DFT results

Compound; Symmetry; Theory; Result
rhombohedral Mg₄TeSe₃; R3m; SevenNet-0 (machine-learned potential); volume 29 Å³/atom
monoclinic MoW₇; C2/m; WC; density of states within about 0.2 eV of the Fermi level 0.488 states/eV per atom